Computed values

At the transition-state theory on rev-vdW-DF2//r2SCAN+rVV10 level, the etch step (*Si)3Si(CH3) + HF(g) + HF(g) → (*Si)3SiF + CH4(g) + HF(g) (HF replacing CH3, with a second HF as the proton's relay) on (111)-oriented Si with 100% of its top-layer atoms carrying one CH$_3$ apiece (cell area 1.15 nm²) (remark: r2SCAN+rVV10 missed its lab check on barriers; a lower path may exist) shows a log10 of the rate constant in s⁻¹ for reaction from the adsorbed state at 25 °C of -19.3, a log10 of the rate constant in s⁻¹ for reaction from the adsorbed state at 250 °C of -6.2 and a log10 of the rate constant in s⁻¹ for reaction from the adsorbed state at 600 °C of 0.6.

According to transition-state theory on HSE06-D3(BJ)//r2SCAN+rVV10, the reaction O-WCl5* + NH3 → O-WCl4(NH2)* + HCl (co-reactant's ligand exchange; following O-H* + WCl6 → O-WCl5* + HCl; the grafted W is bonded to one O of the surface) on (101)-oriented alpha-cristobalite SiO$_2$ with a silanol number of 4.9 OH/nm2 (all single silanols) (cell area 1.63 nm²) (remark: r2SCAN+rVV10 missed its lab check on barriers) has a log10 of the rate constant (s⁻¹) for reaction from the adsorbed state at 300 °C of 2.7 and a log10 of the rate constant (s⁻¹) for reaction from the adsorbed state at 400 °C of 4.2.